DFT results

- W3SnS4Se4 (space group Pm), P_{S} defect (site 1 of 4), 1 in 8: GFN1-xTB (tight binding) density of states within about 0.4 eV of the Fermi level 0.390 states/eV per atom
- Sc7NiI12 (space group R-3): r2SCAN largest spin moment on one atom 0.577 μB
- TiCoSi (space group P4/nmm), neutral Co_{Si} defect, 24-atom cell: r2SCAN density of states within about 0.4 eV of the Fermi level 0.742 states/eV per atom
- Sr2Pd4GeBi3 (space group P-4m2): HSE06 density of states within about 0.4 eV of the Fermi level 0.411 states/eV per atom
- Hf2RhAu3 (space group P4mm), neutral v_{Rh} defect, 24-atom cell, from the pure elements: PBEsol formation energy 1.9 eV
- HfZr2S3Se3 (space group R3), 2D sheet, 1 layer: HSE06+D3 mean electron effective mass 0.42 electron masses
- Hf4CuZn (space group P4/mcc): BLYP density of states within about 0.4 eV of the Fermi level 1.148 states/eV per atom
- Fe4Co3PtNi2(1 1 0) slab (space group P4mm), 8.0 Å film: HSE06 calculated band gap 0.0 eV
- Mg2TiIr5B2 (space group P4/mbm), C_{B} defect, 1 in 8: r2SCAN density of states within about 0.4 eV of the Fermi level 0.186 states/eV per atom
- BiSbTe3 (space group R3m), sheet, 1 layer: r²SCAN+D4 (remark: doubtful) electron affinity 4.3 eV
- Y4PdGa12 (space group Im-3m): HISS (remark: doubtful) density of states within about 0.4 eV of the Fermi level 0.186 states/eV per atom
- MnRu2Sb (space group Fm-3m), Sc_{Mn} defect, 1 in 8: HSE06 density of states within about 0.4 eV of the Fermi level 0.305 states/eV per atom, spin polarisation near the Fermi level 63.81 %, net spin moment of the cell 29.45 μB, largest spin moment on one atom 4.143 μB
- LiTl2TiCl6 (space group P-3m1): MS-PBEl largest spin moment on one atom 0.887 μB
- A15 Ta3Au, Be_{Au} defect, 1 in 8: PBEsol density of states within about 0.4 eV of the Fermi level 1.006 states/eV per atom
- MgHf2In3 (space group Cmmm), (100) surface, 8.3 Å film: BEEF-vdW density of states within about 0.2 eV of the Fermi level 0.681 states/eV per atom
- BaZn2(1 1 0) slab (space group Imma), 10.5 Å film: PBEsol calculated band gap 0.0 eV
- ScRuNiZn (space group F-43m), (110) surface, 8.6 Å film: BLYP (remark: doubtful: it includes the strain energy of another functional's geometry) surface energy 1.0 J/m²
- RhAu2Zn3 (space group P4/mmm), neutral Zn_{Au} defect, 24-atom cell: TASK density of states within about 0.4 eV of the Fermi level 0.245 states/eV per atom
- 4H-ZnS (space group P63mc), Nb_{Zn} defect (site 2 of 2), 1 in 16: DSH (remark: doubtful) calculated widest gap near the Fermi level 1.503 eV [measured: undoped ZnS (4H, P63mc): band gap 3.85 eV]
- Ir2CoPt(11-20) slab (space group R3m), 5.4 Å film: HISS density of states within about 0.2 eV of the Fermi level 0.344 states/eV per atom, spin polarisation near the Fermi level 24.10 %, largest spin moment on one atom 2.438 μB
- ScAlGe (space group P4/nmm): PBEsol volume 18 Å³ per atom
- Zr7C2N5 (space group P-1), neutral H interstitial, 28-atom cell, from the pure elements: PBEsol formation energy 1.1 eV
- Ta2VO6 (space group C2/m), neutral Va_{Ta} defect, 36-atom cell: vdW-DF-C09 (remark: doubtful) calculated widest gap near the Fermi level 2.039 eV
- Ti2Ta2AlC3 (space group P3m1), O_{C} defect (site 4 of 6), 16.7% O: HSE03 density of states within about 0.4 eV of the Fermi level 0.283 states/eV per atom